Simulation summary

compound  space group  theory  result
CsTlBr3  #221  DFT-PBE  energy of formation -1.21 eV/atom
Ni2GeSi  Pmn21  DFT-PBE  density of states within about 0.2 eV of the Fermi level 0.288 states/eV per atom